First-principles data

La8As3Se4S (R-3m) by r2SCAN+rVV10 -> mean Bader basin volume (La) 23.2 Å³, mean Bader basin volume (As) 34.2 Å³, mean Bader basin volume (Se) 33.6 Å³, mean Bader basin volume (S) 29.6 Å³
NbNiZn2 (P4/mmm) by r2SCAN -> resistivity times mean free path along worst axis 12.3 ×10⁻¹⁶ Ω m², spin polarisation of current 12 %
MgZr3Ni8 (R3m) by r2SCAN -> formation energy -0.4 eV/atom
Ti2Rh9Sn (P4/mmm) by r2SCAN -> plasma frequency 4.49 eV, rms Fermi velocity 3.80 ×10⁵ m/s, resistivity times mean free path 10.1 ×10⁻¹⁶ Ω m², lowest plasma frequency 3.46 eV, highest plasma frequency 4.93 eV, resistivity times mean free path along best axis 8.54 ×10⁻¹⁶ Ω m²
La3Si2O8Cl (C2/c) by r2SCAN -> shear modulus 44.9 GPa, Young's modulus 118 GPa, Poisson ratio 0.32, density 5.08 g/cm³, hydrostatic bulk modulus 106 GPa, universal anisotropy index 0.26
HfFeGe (P-62m) by r2SCAN -> formation energy -0.5 eV/atom
Nb2Ru3Ga (P4/mmm) by r2SCAN -> states at the Fermi level 0.74 per eV per atom
Li3YBi2 (P-3m1) by r2SCAN -> interband ε2 (3 eV) 15, interband ε2 (5 eV) 10
C3H12GaP (P2_1/m) by r2SCAN+rVV10 -> distance to the next valence band 0.00 eV
LiAc3V2O9 (C2) by r2SCAN+U -> mean electron effective mass 2.50 m_e
CaLaRhCu (Amm2) by r2SCAN -> interband ε2 (0.5 eV) 47, interband ε2 (0.75 eV) 37, interband ε2 (1 eV) 23, interband ε2 (1.25 eV) 21, interband ε2 (1.5 eV) 17, interband ε2 (2 eV) 18
Y8P4S3 (C2/m) by r2SCAN -> mean interband ε2 from 800 to 2500 nm 17
AgCuTiSe3 (P2_1/m) by HSE06 -> computed least direct gap 0.76 eV, computed band gap with spin-orbit coupling 0.72 eV, computed least direct gap with spin-orbit coupling 0.75 eV
GdFe2B2 (I4/mmm) by r2SCAN -> mean interband ε2 from 800 to 2500 nm 29
RbCeBr5 (C2/c) by r2SCAN+rVV10 -> nearest neighbours (Ce–Br) 2.71 Å, nearest neighbours (Rb–Br) 3.42 Å
MoCoP2 (Pnma) by r2SCAN -> states at the Fermi level per eV per atom of its element (Mo 4d) 0.37, states at the Fermi level per eV per atom of its element (Co 3d) 0.35, states at the Fermi level per eV per atom of its element (P 3p) 0.090
C12H10Br2Se2 (P2_1) by r2SCAN+rVV10 -> distance to the next valence band 0.00 eV
MnZrTe4 (P2/m) by r2SCAN+rVV10 -> states at Fermi level with spin-orbit coupling 0.43 per eV per atom
CuPdSbSe3 (P2_12_12_1), Sb-121 Moessbauer spectrometry by r2SCAN -> isomer shift against InSb (Sb) -4.86 mm/s, quadrupole coupling (Sb) 8.82 mm/s, field gradient Vzz (Sb) -20.1 ×10²¹ V/m², field gradient's asymmetry (Sb) 0.38
CuNiGe2O6 (C2/c) by r2SCAN+U -> elastic constant (C44) 73.3 GPa, elastic constant (C55) 49.7 GPa, elastic constant (C66) 19.8 GPa, elastic constant (C15) 37.5 GPa, elastic constant (C25) 24.5 GPa, elastic constant (C35) 26.9 GPa
Y10Al3Bi3 (P-62m) by r2SCAN -> computed band gap 0.0 eV
Sr6Ga5 (Immm) by r2SCAN -> net magnetic moment 0.1 μB/atom
ScAu4Al3 (R-3m) by r2SCAN -> mean Bader charge (Sc) 1.63 e, mean Bader charge (Au) -1.73 e, mean Bader charge (Al) 1.76 e
Cs2LiIr(CN)6 (Fm-3m) by r2SCAN -> bulk over shear modulus 5.41, longitudinal sound speed 3.22 km/s, transverse sound speed 1.24 km/s, mean sound speed 1.41 km/s, Debye temperature 156 K, minimum lattice thermal conductivity 0.44 W/(m K)